BaMg2Cu2 (space group Fmmm)
functional: revTPSS
average DOS within approximately ±0.4 eV of the Fermi level: 0.570 states/eV per atom

tetragonal lead titanium oxide, +2% biaxial strain in the (110) plane, other dimensions held
functional: DFT (PBEsol)
total energy per atom referenced to zero strain: 6.751 meV atom⁻¹
mean in-plane stress σ∥ (positive = tensile): 4.027 GPa

In3BP3Sb (space group Amm2)
functional: AK13
hole effective mass (harmonic mean over directions): 0.174 mₑ

RbCdSbBr3Cl3 (space group P1)
functional: r2SCAN meta-GGA
cell volume per atom: 35 Å³ per atom

CaAuAs (space group P6_3mc)
functional: SevenNet-l3i5 (machine-learned potential)
lowest optical phonon frequency at Γ (imaginary shown as negative): 38.90 cm⁻¹

Ag2Sn3 (space group P-3m1)
functional: vdW-DF2
cell volume per atom: 29 Å³ per atom

WPtCu (space group P4/nmm), +1% biaxial strain in the (110) plane
functional: r2SCAN meta-GGA
lowest optical phonon frequency at Γ (imaginary shown as negative): 49.55 cm⁻¹

PbBe4SSe4 (space group I-4m2)
functional: EV93
remark: doubtful
electron effective mass: 1.90 mₑ